V$_3$Al (space group Pm$\bar{3}$n, #223), spins ferromagnetic by PBE → formation enthalpy -0.14 eV/atom
Sc2TaNbN4 (space group P3m1), at 10 GPa by LDA → density of states within about 0.4 eV of the Fermi energy 0.119 states/eV per atom